Calculated properties

## monoclinic Ca6SeTe3S2 (space group #5)
PET-OMAD-S (machine-learned potential) results
transverse speed of sound in a polycrystal: 2.792 km/s
elastic Debye temperature: 306.3 K

## tetragonal Mo2GeSi3 (space group #123)
LDA results
density of states within about 0.4 eV of the Fermi level: 0.152 states/eV per atom

## tetragonal Zr2PdSb3 (space group #115)
HSE06 results
theoretical band gap: 0.00 eV

## hexagonal La2O3 (space group #164), -3% strain applied along the [11-20] axis
PBEsol results
lowest optical phonon at the zone centre (negative if imaginary): 102.2 cm⁻¹
mean electronic relative permittivity: 4.874
long-wavelength refractive index (mean over directions): 2.208
experiment: unstrained La2O3 (P-3m1): electronic permittivity 4 (from refractive index squared), refractive index 2.03 (at 589 nm, only one index listed)

## Mg2NiN2 (space group C2/m)
HSE06 results
volume: 12.2 Å³ per atom

## rhombohedral Na2SiSeO6 (space group #146)
r2SCAN results
volume: 10.5 Å³ per atom

## tetragonal MnNb2Rh3 (space group #123)
r²SCAN+rVV10 results
remark: not the ground state
volume: 15.0 Å³ per atom

## tungstenite (WS2) (space group #194), -4.5% strain applied along the [1-100] axis
LDA results
energy relative to the unstrained cell: 30.01 meV/atom
uniaxial stress, positive in tension: -12.70 GPa